Computed values

formula  space group  system  functional  result
TiTaCo₂Si₂  No. 31  under uniaxial strain of +1.5% in the [001] direction  PBEsol  longest Ti bond length in the first coordination shell 2.868 Å; average transverse strain -0.447 %
Nb2TiRe  P2/m  +2.4% biaxial strain in the (001) plane  PBEsol  longest Ti bond length in the first coordination shell 3.213 Å; relative change in the (001) interplanar spacing -2.146 %